rhombohedral Sr2DyBiO6 (R-3) | r2SCAN shifted to the HSE06 gap | refractive index at long wavelengths 1.98 | electronic permittivity 3.91 | refractive index at 589 nm 2.03 | birefringence at long wavelengths 0.027 | birefringence at 589 nm 0.027 | Abbe number 25
monoclinic C4H3BrClN3 (P2_1/c) | r2SCAN+rVV10 shifted to the HSE06 gap | refractive index at long wavelengths 1.84 | electronic permittivity 3.38 | refractive index at 589 nm 1.89 | birefringence at long wavelengths 0.411 | birefringence at 589 nm 0.465 | Abbe number 22